Within rev-vdW-DF2, a 2D slab of rhombohedral GeCrTe$_3$ (space group R$\bar{3}$, rhombohedral) (1 layer thick) is found to have a largest on-site spin moment of 3.010 Bohr magnetons.
The (100) surface of NiPdGe2 (space group Pmn21) (5.3 Å film) was studied in optB86b-vdW, where its workfunction equals 4.56 eV.